DFT results

N_O in low-density a-InGaZnO<sub>4</sub> (4.75 g/cm³), at an O site originally bonded to Zn at 1.95 Å, Zn at 2.00 Å, Zn at 2.05 Å, In at 2.06 Å by HISS (remark: a learned potential made the glass; not checked against measurements, and a related check on crystals missed; a single hole may be bound too weakly; one site in one model) -> transition level ε(1+/0) measured down from the CBM 1.19 eV, transition level ε(0/1−) measured down from the CBM 1.18 eV, transition level ε(1+/0) measured from the VBM 2.27 eV, transition level ε(0/1−) measured from the VBM 2.28 eV
amorphous HfO2 with 6.7 OH per nm², reaction O-[C3H9Si]* + MoO2Cl2 → O-MoOCl2(O[C3H9Si])* at a full inhibitor layer of (dimethylamino)trimethylsilane (bound by SiMe3(NMe2) + H* → SiC3H9* + C2H7N; 2.5 per nm²), less one molecule per cell,, 1.19 nm² cell by optB88-vdW//r2SCAN+rVV10 (remark: not checked against measurements; one patch of a glass that a learned potential made) -> energy of the transition state with respect to the separated reactants 0.53 eV, E<sub>a</sub> from the adsorbed state 2.00 eV, reaction energy with the products still adsorbed, referenced to the separated reactants -1.43 eV
I2 adsorbed on Si-terminated hexagonal MoSi2(10-11) by RPBE//rev-vdW-DF2 (remark: the same calculation in rev-vdW-DF2 missed its lab check; some starts fell apart, so it may be short-lived) -> adsorbate binding energy (negative = attractive) -0.34 eV, formation energy (reference species: HI(g), H<sub>2</sub>(g)) -0.27 eV
bare ruthenium(0001), inhibitor layer of butyltrihydroxysilane (bound by Si(nBu)(OH)3 → SiC4H11O3* + ½ H2), 1.57 nm² cell by optB88-vdW//r2SCAN+rVV10 (remark: r2SCAN+rVV10 missed its lab check on layers' densities and losses) -> areal density at saturation (limit: no sites left, or further molecules bound more than 1.3 eV less strongly than the first) 5.7 molecules per nm²
first intermediate in the aqueous cleavage of the Zn-O bond of Zn(OH)(H2O)2-OIn(OH)2(H2O) (a cluster model of an oxide of In, Ga, Zn or Sn, such as IGZO or ITO) by oxalic acid, 3 further explicit waters, etchant at 1 mol/L, a path on which the metal first binds the new group; at this point: with the bond whole and a new group other than water on the metal by ωB97M-V/SMD//B3LYP-D4 -> Wiberg index of the scissile Zn–O bond to the leaving group 0.16, net atomic charge of the zinc centre from intrinsic atomic orbitals 1.58 e, charge of the departing O atom in the intrinsic atomic orbital basis -1.01 e
diamond-cubic Ge (Fd-3m), I substitutional (IGe) by DD-RSH-CAM (remark: an unsure finite-size correction; spin-orbit coupling matters here, and is left out; this method missed its lab check) -> transition level ε(1+/0) measured from the VBM 0.50 eV, transition level ε(1+/0) measured down from the CBM 0.22 eV
gas-phase reaction e + RuH<sub>2</sub>(PF<sub>3</sub>)<sub>3</sub> → RuH(PF<sub>3</sub>)<sub>3</sub> + H⁺ + 2e by B2GP-PLYP-D3(BJ)//ωB97X-D3(BJ) (remark: not checked against measurements) -> thermochemical onset at 0 K 16.64 eV
amorphous In-Ga-Zn-O (In:Ga:Zn = 3:1:2), Ga atom (bonded to 5 O; 2.85 Å from the defect) at interstitial H (charge -1; as a hydroxyl; nearest metals Zn at 2.5 Å, Ga at 2.9 Å, In at 2.9 Å, Ga at 2.9 Å and In at 3.0 Å) by r²SCAN (remark: not checked against measurements; a learned potential made the glass; it may ionize in a larger cell; metals trap two of the electrons, and in HSE06 such forms are almost never as stable as charge +1; without the cell's charged background, about 0.2 eV higher per unit of positive charge; with the core hole its sign may differ) -> initial-state Ga 1s binding energy relative to the average for gallium in the defect-free film 0.68 eV, initial-state Ga 1s core-level shift (CLS) from the same atom's binding energy in the pristine structure 0.49 eV
Mo (Im-3m), in shear on (112) along [11-1], other stresses relaxed by r²SCAN -> elastic strain energy per atom at a shear strain of 1.4% 1.3 meV per atom, elastic strain energy per atom at a shear strain of 3.5% 8.1 meV per atom, elastic strain energy per atom at a shear strain of 7% 32.0 meV per atom, elastic strain energy per atom at a shear strain of 10.5% 69.4 meV per atom, elastic strain energy per atom at a shear strain of 14% 116.9 meV per atom, elastic strain energy per atom at a shear strain of 17.5% 171.1 meV per atom
the gas-phase dissociative ionization e⁻ + WHCl2 → WHCl + Cl⁺ + 2 e⁻ by CCSD(T)//ωB97X-D3(BJ) (remark: not checked against measurements) -> thermochemical onset at 0 K 17.37 eV
aqueous cleavage of the Si-N bond of Si(NH2)3-NH2 (a cluster model of silicon nitride) by water (helped by acetic acid), 3 further explicit waters, etchant at 1 mol/L, an alternative to the lowest path found, associative path by LC-ωPBE-D3(BJ)/SMD//B3LYP-D4 (remark: this method missed its lab check; ωB97M-V's Si-N barriers are far below those from measured etch rates) -> effective activation Gibbs energy at 25 °C (maximum rise above the lowest preceding minimum, reactants included) 43.9 kJ mol⁻¹
gaseous ZnEt(OH), name: ethyl(hydroxo)zinc by ωB97X-D3(BJ) -> ZPE 2.117 eV
C interstitial at SiO<sub>2</sub>/4H-SiC interfaces on the two polar faces, 0.9 Å into the amorphous SiO2 from interface 1, the Si face, (0001), of 4H-SiC against SiO2, bonded to 1 C + 1 O + 1 Si at charge +2, bonded to 1 C + 2 Si at charge -2 by HSE (remark: one site in one model; the defect moves or rebonds away from this site; this method missed its lab check) -> Fermi level above the 4H-SiC VBM at which charge states -1 and -2 have equal formation energy 3.11 eV, E<sub>C</sub> − ε(-1/-2) of 4H-SiC 0.02 eV, E<sub>t</sub> − E<sub>v</sub> (-1/-2), a-SiO<sub>2</sub> 5.33 eV, thermodynamic transition level (-1/-2), energy below the conduction band minimum of amorphous SiO<sub>2</sub> 2.14 eV
amorphous gallium-zinc oxide (1:2 Ga:Zn), Zn atom (bonded to 4 O; 3.88 Å from the defect) at interstitial H (charge +1; as a hydroxyl; nearest metals Zn at 2.5 Å, Zn at 2.5 Å, Zn at 2.5 Å, Zn at 2.9 Å and Ga at 2.9 Å) by HSE06 on r2SCAN geometries (remark: such values missed their lab check; a learned potential made the glass) -> ⁶⁷Zn quadrupolar coupling constant C_Q 37.2 MHz
gaseous NiCl2(NMe3), name: dichloro(trimethylamine)nickel by ωB97M-V//ωB97X-D3(BJ) -> nickel 3d content of the orbital containing the added electron in the relaxed negative ion 91 %, chlorine 3p content of the orbital containing the added electron in the relaxed negative ion 8 %, root-mean-square radius of the excess electron's orbital at the optimized anion geometry 1.1 Å
zircon-type HfO<sub>4</sub>Si, vacancy–vacancy complex (VO–VSi), in its lowest form at each charge by HSE (remark: the supercell may bias an open shell's anisotropy; not checked against measurements) -> formation enthalpy change ΔH<sub>f</sub> of the defect (q = -3, E<sub>F</sub> = E<sub>VBM</sub>) at -1.5% hydrostatic volumetric strain 163 meV, formation enthalpy change ΔH<sub>f</sub> of the defect (q = -3, E<sub>F</sub> = E<sub>VBM</sub>) at +1.5% hydrostatic volumetric strain -204 meV, formation energy at -2% (001) biaxial strain relative to the unstrained crystal, charge state -3, Fermi level at the valence band maximum 105 meV, formation energy at +2% (001) biaxial strain relative to the unstrained crystal, charge state -3, Fermi level at the valence band maximum -293 meV, formation energy at -1% strain under [100] uniaxial stress relative to the unstrained crystal, charge state -3, energetically most favourable orientation, Fermi level at the valence band maximum 30 meV, formation energy at +1% strain under [100] uniaxial stress relative to the unstrained crystal, charge state -3, energetically most favourable orientation, Fermi level at the valence band maximum -63 meV
isolated S atom on suspended pristine monolayer h-BN by transition-state theory on RPBE-D3(0) on r2SCAN+rVV10 geometries (remark: not checked against measurements; bonds of the sheet break open; the atom probably desorbs more easily than it passes; rough, by a factor of ten or more; no tunnelling) -> common logarithm of the rate per second of passage over the barrier through the sheet, from where it lands, at 25 °C -88.2, common logarithm of the rate per second of passage over the barrier through the sheet, from where it lands, at 400 °C -32.4
amorphous In-Ga-Zn-O (In:Ga:Zn = 1:1:4), Zn atom (bonded to 4 O at 1.92 to 1.97 Å), defect-free, quenched sample 1 by HSE06 on r2SCAN geometries (remark: such values missed their lab check; a learned potential made the glass) -> ⁶⁷Zn quadrupolar coupling constant C_Q 15.2 MHz
gaseous Ga(OiPr)2, name: diisopropoxogallium by binary-encounter-Bethe (BEB) theory on Hartree-Fock orbitals with an ωB97M-V threshold (remark: not checked against measurements) -> ionization rate constant K<sub>iz</sub> for Maxwellian electrons at T<sub>e</sub> = 2 eV 4.1e-16 m³/s, ionization rate constant K<sub>iz</sub> for Maxwellian electrons at T<sub>e</sub> = 3 eV 3.2e-15 m³/s, ionization rate constant K<sub>iz</sub> for Maxwellian electrons at T<sub>e</sub> = 5 eV 2.3e-14 m³/s, ionization rate constant K<sub>iz</sub> for Maxwellian electrons at T<sub>e</sub> = 10 eV 1.3e-13 m³/s
the reaction HfI2* + H* → HfI* + HI* on Si-terminated HfSi(210) (axes b < c < a) by harmonic transition-state theory on RPBE//rev-vdW-DF2 (remark: the saddle is only one stage's, and another may be higher; DFT didn't follow the whole path) -> log10 of the forward rate coefficient in s⁻¹ per surface site at 200 °C, for unit coverages of the reactants -15.1, log10 of the forward rate coefficient in s⁻¹ per surface site at 300 °C, for unit coverages of the reactants -10.2, log10 of the forward rate coefficient in s⁻¹ per surface site at 400 °C, for unit coverages of the reactants -6.7, base-10 logarithm of the per-site reverse rate constant in s⁻¹ at 300 °C and unit coverages 8.4
amorphous SiO2 with 4.1 OH per nm², reaction O-H* + MoOF4 → O-MoOF3* + HF at a full inhibitor layer of bis(dimethylamino)dimethylsilane (bound by SiMe2(NMe2)2 + H* → SiC4H12N* + C2H7N; 2.1 per nm²), 1.45 nm² cell by rev-vdW-DF2//r2SCAN+rVV10 (remark: not checked against measurements; one patch of a glass that a learned potential made; the slab has a lower form) -> energy of the transition state with respect to the separated reactants 0.34 eV, E<sub>a</sub> from the adsorbed state 1.25 eV, ΔE<sub>TS</sub> = E<sub>TS</sub>(with inhibitor) − E<sub>TS</sub>(without inhibitor), best site on each surface 0.78 eV, reaction energy with the products still adsorbed, referenced to the separated reactants 0.18 eV, ΔE<sub>rxn</sub> (separated reactants → separated products) 0.28 eV
corundum (Al<sub>2</sub>O<sub>3</sub>), Si–vacancy complex (SiAl–VAl), charge +1, spin 3/2, about C3 symmetry, nucleus: Si with 6 O at 1.77 to 1.87 Å, part of the defect, 3.8 Å from the atom with the most spin by r2SCAN on HSE06 geometries (remark: the ground state is unsure) -> N↑ − N↓ in the atom's Voronoi cell -0.001 electrons
a-SiC:H (42 at.% H, Si<sub>40</sub>C<sub>44</sub>H<sub>60</sub>), one NO molecule, at one cell's bottleneck, centred 1.54 Å from the nearest atom of the undisturbed glass, closest contact O to H 1.98 Å, at the transition state by r2SCAN+rVV10 (remark: the glass is a bond-switching model; the search can miss sites where the gas takes an electron or reacts; for the intact gas, which may also react with the glass) -> highest harmonic eigenfrequency of the guest with the glass immobilised 1830 cm⁻¹, harmonic wavenumber ν̃ of the 2nd highest guest mode in a rigid glass matrix 310 cm⁻¹, ω<sub>harm</sub> of the guest (3rd highest mode, fixed host) 300 cm⁻¹, 4th highest harmonic frequency of the guest (host atoms fixed) 220 cm⁻¹, 5th highest harmonic frequency of the guest (host atoms fixed) 120 cm⁻¹
H adsorbed on the Ir(111) surface with 1.2 preadsorbed EtCp ligands per nm², 1.61 nm² cell by optB88-vdW//rev-vdW-DF2 (remark: the same calculation in rev-vdW-DF2 missed its lab check on clean surfaces; the clean surface's cell may differ in width) -> ΔE<sub>ads</sub> relative to the clean surface (positive = weaker adsorption) 0.20 eV
Te substituting for S in free-standing monolayer 1T-PtS<sub>2</sub> by HSE (remark: such sites, shapes and spins missed their lab check) -> μ<sub>spin</sub>, net, at charge -1 1 μ_B, distance from Te to the nearest Pt atom, charge state q = -1 2.62 Å, net atomic charge of Te from Bader analysis, charge state -1 0.27 e
CFCl<sub>2</sub>⁻ + Br dissociation channel of electron attachment to an isolated CFCl<sub>2</sub>Br molecule by B2GP-PLYP-D3(BJ)//ωB97X-D3(BJ) (remark: not checked against measurements) -> thermochemical onset at 0 K 0.48 eV
amorphous indium-gallium oxide (3:1 In:Ga), In atom (bonded to 5 O; to 4 O without the defect; 3.12 Å from the defect) at interstitial H (charge +1; as a hydroxyl; nearest metals In at 2.8 Å, Ga at 2.9 Å, In at 2.9 Å, In at 3.1 Å and In at 3.1 Å) by r²SCAN (remark: not checked against measurements; a learned potential made the glass; includes a lasting rearrangement of the glass; without the cell's charged background, about 0.2 eV higher per unit of positive charge; with the core hole its sign may differ) -> initial-state In 1s binding energy relative to the average for indium in the defect-free film 0.56 eV, initial-state In 1s core-level shift (CLS) from the same atom's binding energy in the pristine structure 0.02 eV
diamond cubic Si (Fd-3m), Te substitutional (TeSi), net spin 1 μB at charge +1 and 0 μB at charge 0 by DD-r2SCAN (remark: such values missed their lab check) -> free-to-bound emission linewidth at 0 K (electron capture in charge state +1) 0.05 eV, full width at half maximum of the emission band at 0 K for hole capture at charge 0 0.06 eV
reaction Ti(NH2)CpCl3* → TiCp(NH)Cl3* + H* on N/Ti-terminated TiN(100) by RPBE//rev-vdW-DF2 (remark: this method puts whole depositions too far uphill) -> ΔE of reaction with adsorbates at infinite separation 0.77 eV
B-Nb<sub>2</sub>O<sub>5</sub>, Sb-for-Nb substitution (SbNb) by DD-RSH-CAM (remark: this charge state isn't settled) -> shortest Sb–O separation, defect charge -2 1.94 Å, Sb dopant offset from the lattice site at q = -2 0.15 Å
a-SiO<sub>2</sub> with OH:Si = 1:6 (Si<sub>36</sub>O<sub>75</sub>H<sub>6</sub> cell), reaction Si-O + HCl → Si-Cl + H-O of one molecule with one Si-O bond, at one 1.59 Å bond picked as typical, with the attacked Si bonded to 4 O, and the leaving O to 2 Si at an angle of 172° to the bond by PBE0-D3(BJ) on r2SCAN+rVV10 geometries (remark: not checked against measurements; the glass is a bond-switching model) -> energy of the pre-reaction complex relative to the gas-phase molecule and the bare glass 0.19 eV
gas-phase dissociation GeH3Me → GeH2Me + H by B2GP-PLYP-D3(BJ)//ωB97X-D3(BJ) (remark: not checked against measurements) -> bond dissociation energy at 0 K 3.54 eV